Calculated properties

[DFT (r2SCAN)] Zr2TaPd9 (space group P4/mmm): average partial charge on zirconium by Bader partitioning = 1.80 e, average partial charge on tantalum by Bader partitioning = 1.52 e, average partial charge on palladium by Bader partitioning = -0.57 e